Simulation summary

Compound  Symmetry  System  Method  Remark  Result
reaction AlH3(N(CH3)3)* → AlH2(N(CH3)3)* + H* on Al-terminated Al3Ti(110) precovered with 3.6 N(CH3)2 per nm²  -  periodic surface cell of 1.4 square nanometres  r2SCAN+rVV10//rev-vdW-DF2  the same calculation in rev-vdW-DF2 missed its lab check on clean surfaces' barriers; an adsorbed state may be short-lived; it may split as it lands; the layer rearranges into a higher form than its reference, and a lower one may exist  energy barrier for the surface reaction from the adsorbed initial state 0.26 eV
substitutional Ge on the Al site at the Σ3 (111)[11̄0] symmetric tilt grain boundary of CsCl-type RuAl  -  one solute per 0.62 nm² of boundary area  r²SCAN  not checked against measurements; the fracture surfaces are metastable  Rice-Wang change in work of separation per solute atom, solute at its most stable site on either fracture surface (negative if embrittling) -0.72 eV; Δ(2γ_int), solute at its most stable site on either fracture surface -0.19 J m-2; surface segregation energy from a substitutional site in bulk RuAl, solute at its most stable site on either fracture surface (negative if bound) -0.73 eV
wolfram  Im3̄m, No. 229  randomly distributed Cl_W substitutional defects, 12.0 defects per 100 lattice sites  r2SCAN on PBEsol geometries  the lattice partly rebuilt itself on relaxing  N(EF) 0.47 states/(eV atom)
aluminium nitride  -  vanadium replacing aluminum, charge -1, spin 3/2, about C1 symmetry, nucleus: Al with 4 N at 1.83 to 1.91 Å, 3.12 Å from the atom with the most spin  DD-PBE0 on HSE06 geometries  the isotropic part lacks core polarization  isotropic component of the aluminum-27 hyperfine interaction 8.04 MHz; axial part b of the aluminum-27 hyperfine interaction (A∥ = A_iso + 2b) 0.54 MHz
otherwise bare GaP(110) surface  -  reaction CH3* + H* → CH4(g) (recombinative desorption) at two top atoms that face each other across a trough (Ga-CH3 and P-H), computational cell spanning 1.25 nm^2  rev-vdW-DF2//r2SCAN+rVV10  not checked against measurements  reaction energy to the separated products -0.31 eV; energy of reaction to the adsorbed products, without desorption -0.47 eV; volatile by-product desorption energy 0.16 eV
nitrogen vacancy near the interface of silicon (001) with Si₂N₂O  -  2.4 Å from interface 1 in a-Si₂N₂O, coordinated by 3 Si  HSE  one site in one model  net spin polarization N↑ − N↓ in charge state 0 1 μ_B; shortest Si-Si distance across the vacancy in charge state 0 2.40 Å; Hirshfeld spin population of the most spin-polarized atom, Si, charge state 0 0.38 μ_B
the gas-phase ligand exchange ScH2Br + SiH4 → ScH3 + SiH3Br  -  -  r2SCAN-D4//ωB97X-D3(BJ)  not checked against measurements  ΔH_rxn at 298 K 154.2 kJ mol⁻¹
ordered Mg₀.₂₅Zn₀.₇₅Se  P4̄3m, No. 215  carbon replacing selenium (C_{Se}), alloy with an ordered atomic arrangement  HSE  -  ZPL (h⁺ capture at q = -2) 1.90 eV; E_rel (h⁺ capture at q = -2) 0.48 eV; avg. phonon energy (h⁺ capture at q = -2) 38 meV; Huang–Rhys factor (lower bound) for hole capture in the -2 charge state 12.4; classical nonradiative hole-trapping barrier (defect charge -2 before capture) 1.06 eV; PL peak position for radiative hole capture by the -2 charge state 1.42 eV
gas-phase ion-pair formation e⁻ + PtCl2(tmeda) → PtCl2⁻ + tmeda⁺ + e⁻  -  tmeda: tetramethylethylenediamine  B2GP-PLYP-D3(BJ)//ωB97X-D3(BJ)  not checked against measurements  thermodynamic threshold (T = 0 K) 7.07 eV
amorphous Al₂O₃ surface with 7.2 OH nm⁻²  -  etch step *Al + *OH + HI(g) → *Al-I + H2O(g) (HI turning OH into H2O), in-plane supercell area: 1.11 nm2  r2SCAN+rVV10  not checked against measurements; one patch of a glass that a learned potential made; other bonds change too; the surface is metastable, as it has a lower form  energy of the separated products relative to the separated reactants -0.09 eV; ΔE from separated reactants to adsorbed products, prior to desorption -0.74 eV
(0001)-oriented wurtzite ZnO between short-circuited vanadium-terminated VN(111) electrodes  -  8 cation layers thick, rock-salt VN strained to match the film, single domain  r2SCAN+rVV10  not checked against measurements  average out-of-plane polar cation–anion displacement in the bulk 0.63 Å
amorphous In-Ga-Zn oxide (In:Ga:Zn = 2:1:3)  -  O atom (neighbours In at 2.08 Å (which has 5 O), In at 2.09 Å (4 O), In at 2.18 Å (6 O); 2.61 Å from the defect) at an O vacancy (charge 0; the missing O was bonded to 3 In and 1 Zn; nearest metals In at 1.7 Å, Zn at 1.9 Å, In at 2.5 Å, In at 2.6 Å and In at 3.2 Å)  LAK ΔSCF on r2SCAN geometries  not checked against measurements; a learned potential made the glass; includes a lasting rearrangement of the glass  O 1s XPS binding energy shift vs. the mean over O atoms in the defect-free film -1.14 eV